Simulation summary

When the ZnBeO2 (11-20) surface (P3m1, no. 156) (4.5 Å film) is calculated with LDA, the electron affinity (EA) is 3.99 eV.
When the wurtzite MgSe (11-20) surface (4.2 Å film) is calculated with r2SCAN, the electron affinity (EA) is 3.01 eV.
When the (110) surface of fluorite SrF2 (Fm-3m) (12.0 Å film) is calculated with HSE06@PBE, the electron affinity (EA) is 0.74 eV.
We ran HSE06@PBE on a film with its surfaces parallel to the (110) planes of PbSnS2 (about 12 Å thick ({100} on the underlying cubic axes)) and found that its electron affinity (EA) is 2.91 eV.
Measurements on Sb2Se3 (Pnma) find an electron affinity of 4.15 eV. We ran HSE06@PBE on a sheet of Sb2Se3 (Pnma) (2 layers) and found that its electron affinity (EA) is 4.05 eV.
We ran PBE+D3 on the zincblende SnC (110) surface (7.1 Å film, hydrogen-capped) and found that its electron affinity (EA) is 2.42 eV.
When the ordered Ga0.4Al0.6As (100) surface (I-4m2, no. 119) (4.1 Å film) is calculated with rSCAN, the electron affinity (EA) is 3.72 eV.
When the ordered MgS0.5Se0.5 (11-20) surface (R3m, no. 160) (6.2 Å film) is calculated with r2SCAN, the electron affinity (EA) is 2.90 eV.
We ran HSE06@PBE on the (100) surface of Ag3PS4 (Pmn21) (7.5 Å film) and found that its electron affinity (EA) is 3.22 eV.
We ran LDA on the Ge (001) surface (P43212, no. 96) (7.0 Å film, hydrogen-capped) and found that its electron affinity (EA) is 3.32 eV.
We ran r²SCAN+D4 on the Ga3AsSb2 (100) surface (I-4m2, no. 119) (8.5 Å film) and found that its electron affinity (EA) is 4.08 eV.
We ran rSCAN on a sheet of AlCl3 (C2/m) (2 layers) and found that its electron affinity (EA) is 2.21 eV.